Task: estimate the r2SCAN result for Fe5Ga3Sn2 (space group Cmcm, #63).
Answer: magnetic moment 1.18 Bohr magnetons per atom

Task: estimate the r2SCAN+rVV10 result for InOBr (space group Pmmn, #59).
Answer: magnetic moment 0.00 Bohr magnetons per atom

Q: What does HSE06+D3 give for Cu3SbS4 (space group Pmn21)?
A: The magnetic moment is 0.00 Bohr magnetons per atom.

Task: estimate the HSE06 result for Mg2ZnO3 (space group Immm, #71).
Answer: magnetic moment 0.00 Bohr magnetons per atom

Q: What does r2SCAN give for rhombohedral Pr2Ni7 (remark: 4f moments left out)?
A: The magnetic moment is 0.18 Bohr magnetons per atom.
Experimentally, Pr2Ni7 (phase not stated) has a saturation moment per atom of 0.484 μB.

Q: What does PBE0 give for HfSiO4 (space group I41/amd)?
A: The magnetic moment is 0.00 Bohr magnetons per atom.

Q: What does r2SCAN+rVV10 give for In2TiO5 (space group Pnma, #62)?
A: The magnetic moment is 0.00 Bohr magnetons per atom.

Q: What does r2SCAN give for CsSrFe4As4 (space group P4/mmm, #123)?
A: The magnetic moment is 0.00 Bohr magnetons per atom.

Task: estimate the r2SCAN+U result for Pb2WO5 (space group C2/m, #12).
Answer: magnetic moment 0.00 Bohr magnetons per atom

Task: estimate the r2SCAN result for SrCa2As2 (space group P-3m1, #164).
Answer: magnetic moment 0.00 Bohr magnetons per atom

Q: What does r2SCAN give for TiO(SO4) (space group P2_12_12_1, #19)?
A: The magnetic moment is 0.00 Bohr magnetons per atom.

Task: estimate the r2SCAN result for Ba5Bi3O11 (space group Amm2, #38).
Answer: magnetic moment 0.00 Bohr magnetons per atom

Q: What does r2SCAN give for AgZnGaS3 (space group Cm, #8)?
A: The magnetic moment is 0.00 Bohr magnetons per atom.

Task: estimate the r2SCAN result for SrPt2Al3 (space group C2/m, #12).
Answer: magnetic moment 0.00 Bohr magnetons per atom

Task: estimate the r2SCAN result for AuTl5Bi2 (space group C2/c, #15).
Answer: magnetic moment 0.00 Bohr magnetons per atom

Task: estimate the r2SCAN result for Cu4TeSe5 (space group Pmmn, #59).
Answer: magnetic moment 0.00 Bohr magnetons per atom

Q: What does r2SCAN give for Rh2Sn (space group Pnma, #62) (remark: the magnetic order is undecided)?
A: The magnetic moment is 0.11 Bohr magnetons per atom.

Q: What does r2SCAN give for CaLaNi2 (space group Amm2)?
A: The magnetic moment is 0.00 Bohr magnetons per atom.

Task: estimate the r2SCAN+rVV10 result for Zn3P2S8 (space group P-4n2).
Answer: magnetic moment 0.00 Bohr magnetons per atom

Task: estimate the r2SCAN result for Hf7NbO16 (space group P1, #1) (remark: the magnetic order is undecided).
Answer: magnetic moment 0.04 Bohr magnetons per atom

Task: estimate the r2SCAN result for BiAl72O72N23 (space group P3m1, #156).
Answer: magnetic moment 0.00 Bohr magnetons per atom

Q: What does r2SCAN give for Ni6ZnGa8 (space group R-3)?
A: The magnetic moment is 0.00 Bohr magnetons per atom.

Task: estimate the r2SCANh result for NaAg7B24O40 (space group P1, #1).
Answer: magnetic moment 0.00 Bohr magnetons per atom

Q: What does r2SCAN+rVV10 give for Cd3In2Se6 (space group R3, #146)?
A: The magnetic moment is 0.00 Bohr magnetons per atom.

Q: What does r2SCAN give for NdCu9Sn4 (space group I4/mcm, #140) (remark: 4f moments left out)?
A: The magnetic moment is 0.00 Bohr magnetons per atom.

Q: What does r2SCAN give for Mg2VN3 (space group Cc)?
A: The magnetic moment is 0.00 Bohr magnetons per atom.

Q: What does r2SCAN give for Sc4S5 (space group I4/m, #87)?
A: The magnetic moment is 0.00 Bohr magnetons per atom.

Task: estimate the SCAN result for MgMo2O7 (space group P21/c).
Answer: magnetic moment 0.00 Bohr magnetons per atom

Task: estimate the r2SCAN+rVV10 result for Hg7Cd24NbTe32 (space group Cm) (remark: the magnetic order is undecided).
Answer: magnetic moment 0.05 Bohr magnetons per atom

Task: estimate the HSE06 result for SrGeTeO6 (space group P312, #149).
Answer: magnetic moment 0.00 Bohr magnetons per atom

Q: What does r2SCAN+rVV10 give for Tl3PbBi (space group C2/m, #12)?
A: The magnetic moment is 0.00 Bohr magnetons per atom.

Task: estimate the PBEsol result for Ti5In2O2 (space group Imma, #74).
Answer: magnetic moment 0.00 Bohr magnetons per atom